DFT results

CaYRh2 (space group Cmmm) by BEEF-vdW -> volume 20.6 Å³ per atom
AsNO (space group P-4), at the lattice parameters of PNO by r2SCAN -> theoretical smallest direct gap 2.892 eV